Crystal; System; Method; Remark; Result
splitting of surface-bound C2H2 into 2 surface-bound CH fragments on rhodium(111) with a pre-existing nitrogen coverage of 4.0 atoms per nm²; 1.01 nm² of surface per periodic cell; optB88-vdW//rev-vdW-DF2; not checked against measurements; reaction energy (each species adsorbed separately) -0.08 eV
Si2H6* → SiH3SiH2* + H* on Mo-precovered, Si-terminated tetragonal MoSi2(112) (19.4 Mo/nm²); 1.24 nm² of surface per periodic cell; optB88-vdW//rev-vdW-DF2; "not checked against measurements; the surface itself rearranges; the layer rearranges into a lower form than its reference; an adsorbed state may be short-lived; it may split as it lands; a pose with a barely broken bond is lower"; reaction energy (each species adsorbed separately) -0.87 eV
scission of surface-bound SiF(CH3)2 into surface-bound SiFCH3 and CH3 on Ir(111); -; RPBE//rev-vdW-DF2; not checked against measurements; reaction energy (each species adsorbed separately) -0.36 eV
borophosphosilicate glass with three B and two P to 14 Si (modelled as Si28B6P4O75); reaction Si-O + HF → Si-F + H-O of one molecule with one Si-O bond, lowest found in a search over such bonds; rev-vdW-DF2 on r2SCAN+rVV10 geometries; "the same calculation in r2SCAN+rVV10 missed its lab check on reaction energies; the glass is a bond-switching model"; reaction energy (from the free gas and the empty glass, negative if favourable) -0.63 eV
*C2H2 → *CHC + *H on Mo5Si3(110) (Si-terminated); -; rev-vdW-DF2; not checked against measurements; reaction energy (each species adsorbed separately) 0.45 eV
bare W(110); "reaction HfI4 → HfI3* + I* at a full inhibitor layer of butanethiol (bound by BuSH → C4H9* + S* + ½ H2; 2.7 per nm²), 1.48 nm² cell"; rev-vdW-DF2//r2SCAN+rVV10; "not checked against measurements; the inhibitors move aside, over an unknown barrier"; reaction energy (from the separated reactants to the adsorbed products) -1.27 eV
the reaction AlBr* + H* → Al* + HBr* on Al-terminated Al3Ti(110); -; RPBE//rev-vdW-DF2; this method puts whole depositions too far uphill; reaction energy (each species adsorbed separately) 1.48 eV
La2O3 (amorphous); reaction La-O + HF → La-F + H-O of one molecule with one La-O bond, reaction at one typical 2.48 Å bond, where the attacked La has 7 O ligands and the departing O binds 4 La at 93°, 98° and 103° to that bond; r2SCAN on r2SCAN+rVV10 geometries; "the same calculation in r2SCAN+rVV10 missed its lab check on reaction energies; a learned potential made the glass; other bonds change too; the search is unsure in glasses with a metal; the molecule falls apart with no barrier; the attacked bond doesn't fully break"; reaction energy (from the free gas and the empty glass, negative if favourable) -1.26 eV
*SiH3 → *SiH2 + *H on CoSi2(111) (Si-terminated); -; optB88-vdW//rev-vdW-DF2; not checked against measurements; reaction energy (each species adsorbed separately) -0.18 eV
the reaction AlI2* + CuCl* → AlClI2* + Cu* on Al-terminated θ-CuAl2(001); -; r2SCAN+rVV10//rev-vdW-DF2; "this method puts whole depositions too far uphill; the surface itself rearranges"; reaction energy (each species adsorbed separately) -0.06 eV
Si(100)-(2×1) with two H per dimer, one on each dimer atom; "reaction SiH3Me → SiH2Me* + H* (opening one of the surface's Si-Si bonds; SiH3Me = methylsilane), cell footprint 1.18 nm²"; rev-vdW-DF2//r2SCAN+rVV10; not checked against measurements; reaction energy (from the separated reactants to the adsorbed products) -0.25 eV
amorphous SiCN:H dielectric whose H atomic fraction is 39% (represented by Si36N22C28H54); reaction Si-H + HCl → Si-Cl + H2 of one molecule with one Si-H bond, scission of one typical 1.5 Å bond, first shell of attacked Si: 1 H + 1 N + 2 C, of departing H: 1 Si; PBE0-D3(BJ) on r2SCAN+rVV10 geometries; "the same calculation in r2SCAN+rVV10 missed its lab check on reaction energies; the glass is a bond-switching model"; reaction energy (from the free gas and the empty glass, with the by-product removed to the gas, negative if favourable) -1.03 eV
the reaction RhCl(CO)2* + AlH2* → Rh(CO)2* + AlH2Cl* on Al/Rh-terminated RhAl(110); -; RPBE//rev-vdW-DF2; this method puts whole depositions too far uphill; reaction energy (each species adsorbed separately) -1.56 eV
amorphous SiO2 surface with an OH density of 4.1 nm⁻²; "reaction tBuCOOH → O2CtBu* + H* (by O-H scission, opening one of the surface's Si-O bonds; tBuCOOH = pivalic acid), cell footprint 1.45 nm²"; r2SCAN+rVV10; "not checked against measurements; one patch of a glass that a learned potential made; the slab has a lower form"; reaction energy (from the separated reactants to the adsorbed products, with the surface annealed) -0.81 eV
AlH2(Me-amd)* decomposition to AlH2* and Me-amd* over Al/Ir-terminated IrAl(110); Me-amd: N,N'-dimethylacetamidinate; optB88-vdW//rev-vdW-DF2; "this method puts whole depositions too far uphill; a bond is so stretched that an adsorbate may be little more than its pieces"; reaction energy (each species adsorbed separately) 0.96 eV
surface dissociation step NHNH(ad) → 2 NH(ad) on copper(111); -; RPBE//rev-vdW-DF2; not checked against measurements; reaction energy (each species adsorbed separately) -0.79 eV
scission of surface-bound CHCCCHO into surface-bound CCCHO and CH on Mo(110); -; r2SCAN+rVV10//rev-vdW-DF2; not checked against measurements; reaction energy (each species adsorbed separately) -0.51 eV
amorphous SiOₓ with x = 1.75 (modelled as Si40O70); reaction Si-O + HF → Si-F + H-O of one molecule with one Si-O bond, mean over 3 typical bonds; rev-vdW-DF2 on r2SCAN+rVV10 geometries; "the same calculation in r2SCAN+rVV10 missed its lab check on reaction energies; the glass is a bond-switching model; at some sites the attacked bond doesn't fully break"; reaction energy (from the free gas and the empty glass, negative if favourable) 0.60 eV
loss of one Cl atom from adsorbed SiCl3 to the surface, forming SiCl2* and Cl*, on Si-terminated TiSi2 (C54) (111); -; r2SCAN+rVV10//rev-vdW-DF2; not checked against measurements; reaction energy (each species adsorbed separately) 0.09 eV
the reaction SiHOC(CH3)(CHC(CH3)(O))* → acac* + SiH* on Co(0001); acac: acetylacetonate; optB88-vdW//rev-vdW-DF2; not checked against measurements; reaction energy (each species adsorbed separately) 0.19 eV
amorphous InGaZnO4; reaction Ga-O + H2 → Ga-H + H-O of one molecule with one Ga-O bond, mean over 3 typical bonds; PBE0-D3(BJ) on r2SCAN+rVV10 geometries; "the same calculation in r2SCAN+rVV10 missed its lab check on reaction energies; a learned potential made the glass; the search is unsure in glasses with a metal; reducing the cations instead may be far more favourable; at some sites the attacked bond doesn't fully break"; reaction energy (from the free gas and the empty glass, negative if favourable) 0.85 eV
the reaction Ru(cyclo[CCHCHCHCHCH])(chd)* → Ru(chd)* + cyclo[CCHCHCHCHCH]* on Ru(0001); chd: 1,3-cyclohexadiene; RPBE//rev-vdW-DF2; this method puts whole depositions too far uphill; reaction energy (each species adsorbed separately) 0.13 eV
reaction Ta((CH3)3CNH)N* + H* → TaN* + (CH3)3CNH2* on N-terminated ε-TaN(10-11); -; optB88-vdW//rev-vdW-DF2; this method puts whole depositions too far uphill; reaction energy (each species adsorbed separately) 0.97 eV
the reaction RuCl4* + SiCl3* → RuCl3* + SiCl4* on Ru/Si-terminated CsCl-type RuSi(110); -; r2SCAN+rVV10//rev-vdW-DF2; this method puts whole depositions too far uphill; reaction energy (each species adsorbed separately) 1.08 eV
surface reaction WOF4(ads) + SiH3(ads) → WOF3(ads) + SiH3F(ads) on Si-terminated tetragonal WSi2(112); -; rev-vdW-DF2; this method puts whole depositions too far uphill; reaction energy (each species adsorbed separately) -1.19 eV
amorphous Si3N4 surface with 4.3 NH2 nm⁻² and 4.3 NH nm⁻²; "reaction N-H* + Ti(NMe2)4 → N-Ti(NMe2)3* + HNMe2 (Ti(NMe2)4 = tetrakis(dimethylamido)titanium) at a full inhibitor layer of acetylacetone (enol) (bound by Hacac + NH2* → C5H7O2* + NH3; 3.4 per nm²), less one molecule per cell,, cell footprint 1.16 nm²"; HSE06-D3(BJ)//r2SCAN+rVV10; "not checked against measurements; its edge-sharing tetrahedra may be unusually reactive; one patch of a glass that a learned potential made; the slab has a lower form"; "reaction energy (from the separated reactants to the adsorbed products) 1.79 eV; reaction energy (from the separated reactants to the separated products) 0.61 eV"
SiH3Cl* -> SiH2Cl* + H* on PtSi(011) with Si termination, in the b < a < c setting; -; rev-vdW-DF2; not checked against measurements; reaction energy (each species adsorbed separately) -1.31 eV
clean TiN(100) surface; "reaction MoCl5 → MoCl4* + Cl* at a full inhibitor layer of pivalic acid (bound by tBuCOOH → C5H9O2* + ½ H2; 3.9 per nm²), less one molecule per cell,, cell footprint 1.78 nm²"; rev-vdW-DF2//r2SCAN+rVV10; "not checked against measurements; a product has no bond to the surface, and might desorb"; reaction energy (from the separated reactants to the adsorbed products) -1.63 eV
the reaction CH3CHNCH3* → CH3CNCH3* + H* on Al-terminated RuAl(100); -; optB88-vdW//rev-vdW-DF2; not checked against measurements; reaction energy (each species adsorbed separately) -0.06 eV
hydroxylated (-111) surface of monoclinic ZrO2, with 4.5 bridging OH groups per nm²; "reaction O-H* + Ru(EtCp)2 → O-Ru(EtCp)* + EtCpH (Ru(EtCp)2 = bis(ethylcyclopentadienyl)ruthenium) at a full inhibitor layer of aniline (bound by aniline + OH* → C6H6N* + H2O; 2.3 per nm²), cell footprint 1.33 nm²"; optB88-vdW//r2SCAN+rVV10; not checked against measurements; reaction energy (from the separated reactants to the separated products) 1.10 eV
Al(C2H5)3Cl* dissociation to Al(C2H5)2Cl* + C2H5* on Al3Ta(110)-Al; -; optB88-vdW//rev-vdW-DF2; this method puts whole depositions too far uphill; reaction energy (each species adsorbed separately) -0.50 eV
amorphous WO3 with 4.1 OH per nm² (a model of tungsten's native oxide); reaction O-H* + Hf(OiPr)4 → O-Hf(OiPr)3* + iPrOH (Hf(OiPr)4 = tetraisopropoxohafnium), 1.46 nm² cell; ωB97M-V//r2SCAN+rVV10; "not checked against measurements; one patch of a glass that a learned potential made; other bonds change too"; "reaction energy (from the separated reactants to the adsorbed products) -2.94 eV; reaction energy (from the separated reactants to the separated products) -1.58 eV; desorption energy of the gaseous product 1.36 eV"